DFT results

We ran hybrid DFT (HSE06) on Hf on the Co site in L10 CoPt in P4/mmm, tetragonal (substitution level 1/16) and found that its electronic DOS in a window of about ±0.4 eV centered on the Fermi energy is 0.331 states/eV per atom, its degree of spin polarisation around E$_F$ is -31.67 %, its total spin moment per cell is 36.66 μ_B and its maximum site-projected spin moment is 2.451 μ_B.
We ran optB86b-vdW on Pd4Ga3Ge in R3 and found that its electronic DOS in a window of about ±0.4 eV centered on the Fermi energy is 0.242 states/eV per atom.
When CaLa$_2$Ag$_6$ in P6/mmm, hexagonal is calculated with DFT (r2SCAN), the electronic DOS in a window of about ±0.4 eV centered on the Fermi energy is 0.647 states/eV per atom.
We ran DFT (r2SCAN) on a neutral H interstitial defect in NbPdGe in P-62m, hexagonal (simulation box of 27 atoms) and found that its electronic DOS in a window of about ±0.4 eV centered on the Fermi energy is 0.633 states/eV per atom.
When La on the Hf site in Hf$_3$Zn$_3$N in Fd-3m, cubic (substitution level 1/12) is calculated with HISS, the electronic DOS in a window of about ±0.4 eV centered on the Fermi energy is 0.450 states/eV per atom.
We ran r2SCAN+SOC on Hf on the Sc site (site 1 of 2) in CaSc$_4$Se$_5$ in C2/m, monoclinic (substitution level 1/12) and found that its electronic DOS in a window of about ±0.4 eV centered on the Fermi energy is 0.466 states/eV per atom.
We ran hybrid DFT (HSE06) on Al on the In site in InTe in Fm-3m, cubic (substitution level 1/16) and found that its electronic DOS in a window of about ±0.4 eV centered on the Fermi energy is 0.393 states/eV per atom.
We ran DFT (r2SCAN) on Li on the Zn site in W$_2$Ir$_3$Zn in P4/mmm, tetragonal (substitution level 1/4) and found that its electronic DOS in a window of about ±0.4 eV centered on the Fermi energy is 0.481 states/eV per atom.